Computed values

With HSE06 + transition-state theory with a kT/h prefactor, we obtain for near-interface V_O, SiO₂ on Si-strained Si₀.₅Ge₀.₅(001) (5.7 Å into the amorphous SiO2 from interface 1, total charge 0, reaction: Si-Si + HF → Si-F + H-Si) (remark: one path at one site in one model; the reactants have a lower arrangement; not checked against measurements) a decadic logarithm of the forward rate constant in 1/s, corrected for zero-point energy, at 125 °C of -1.7 and a decadic logarithm of the forward rate constant in 1/s, corrected for zero-point energy, at 400 °C of 4.5.
Calculations on Hf₀.₂₅Zr₀.₇₅O₂ (Pca2₁) doped with Si at 6.25% of the cation sublattice (stress-free, one quasi-random Zr23Hf7Si2O64 cell, single domain, axis 1 the long one and 3 along the polarization as counted from fluorite) with r²SCAN (remark: not checked against measurements; a more distorted form of the stress-free polar phase is lower) yield a C11 of 263 GPa, a C22 of 381 GPa, a C33 of 368 GPa, a C23 of 137 GPa, a C13 of 72 GPa and a C12 of 116 GPa.
With r2SCAN-D4/SMD//B3LYP-D4 with no outer waters and a literature proton hydration energy, we obtain for the aqueous equilibrium [Bi(C2H5O7P2)(H2O)4] + H2O ⇌ [Bi(C2H5O7P2)(OH)(H2O)4]⁻ + H⁺ (ligand, in any protonation state: 1-hydroxyethane-1,1-diphosphonate) (remark: the same calculation in ωB97M-V/SMD missed its lab check; the method's mean absolute error on like measurements is 4.0 log units) an acid ionization constant (pK_a) at 25 °C of 4.9.
Calculations on the band of the W-Cl stretch of Cl bonded to Rh and W (mixed with the Rh-Cl stretch of Cl bonded to Rh and W; one mode per cell) at the reacting site after the step WCl5 → WCl4* + Cl* on clean Rh(111) (1.0 nm² cell) with r2SCAN+rVV10 (remark: the product may have lower forms) yield a mean length of the bonds involved in the stretch of 2.389 angstrom, a bond-parallel Cartesian force constant k∥ between the two bonded atoms of 7.2 eV/Å² and a participation of the named motion in the band of 76 %.
With PBEsol on HSE06 geometries, we obtain for Si on P's site in zinc-blende GaP (space group F-43m) (charge 0, spin 1/2, about Cs symmetry, nucleus: P with 4 Ga at 2.36 to 2.37 Å, 3.88 Å from the atom with the most spin, mean of 2 alike) (remark: probably depends on the cell's size; sensitive to the k-mesh; the isotropic part lacks core polarization; in a test radical the isotropic part was over 25% off the all-electron value) an isotropic hfcc a(³¹P) of 14.3 MHz and a b(³¹P) (A∥ = a + 2b) of 15.3 MHz.
With LAK on r2SCAN geometries, we obtain for a Zn atom (bonded to 4 O; 3.96 Å from the defect) at interstitial H (charge +1; as a hydroxyl; nearest metals Zn at 2.3 Å, Zn at 2.4 Å, Zn at 2.5 Å, Zn at 2.5 Å and Zn at 2.8 Å) in indium zinc oxide (amorphous, 1 In per 5 Zn) (remark: such values missed their lab check; a learned potential made the glass) a QCC C_Q for Zn-67 of 23.4 MHz.
With rev-vdW-DF2//r2SCAN+rVV10, we obtain for the reaction Al(CH3)3* → Al vacancy + Al(CH3)3(g) at a top Al atom (originally bonded to 6 F) on six-coordinate site of α-AlF₃(011̄2) (1.92 nm² cell) (remark: not checked against measurements) a ΔE_des of the etch product of 2.97 eV.
Calculations on the hafnium vacancy paired with a tungsten substitutional on hafnium (VHf–WHf) in monoclinic hafnium oxide (space group P2₁/c) (net spin 2 μB at charge +2 and 1 μB at charge +1) with DD-r2SCAN (remark: the same atoms are lower as another defect; the pair isn't bound at some charges) yield a (+/2+) defect level above the top of the valence band of 1.42 eV and a (+/2+) defect level below the bottom of the conduction band of 5.16 eV.
With r2SCAN+rVV10//rev-vdW-DF2, we obtain for dissociation of adsorbed Al(CH₃)I into adsorbed AlI and CH₃ on Al/Cu-terminated η2-CuAl(001) (axis setting b < c < a) (remark: the same calculation in rev-vdW-DF2 missed its lab check) an activation barrier relative to the adsorbed reactant of 0.78 eV.
Calculations on one impact of a neutral 15 eV Ar atom on bare amorphous Al₂O₃ (incident along the normal, aimed at a point 0.1 Å from the highest atom, which is O, on a line that passes 0.10 Å from O at the top and 1.49 Å from Al 0.5 Å below the top, slab at 0 K) with r2SCAN molecular dynamics (remark: not checked against measurements; one trajectory, not a mean; a learned potential made the glass) yield a number of the slab's bonds left broken between the atoms that remain, after relaxing of 3 and a number of bonds formed anew between the slab's remaining atoms, relaxed structure of 6.
With HISS, we obtain for N on O's site near the interface of amorphous Al2O3 on amorphous InGaZnO4 (0.2 Å into the amorphous InGaZnO4 from interface 1) (remark: one site in one model; one charge is only metastable; the glass itself may hold the carrier; includes a wider rearrangement of the stack; its depth differs with its charge; the same calculation in HSE06 missed its lab check) a (+4/+3) charge transition level above the a-InGaZnO₄ VBM of 3.87 eV.
With HSE06, we obtain for interstitial H near the interface of nitrided SiO2 on Si(110) (5.1 Å into the amorphous SiO2 from interface 2, bonded to 1 O at charge +1, bonded to 1 Si at charge -1) (remark: one site in one model; its depth differs with its charge; this method missed its lab check) an effective electron correlation energy, U_eff, of the defect in charge state 0 of -1.90 eV.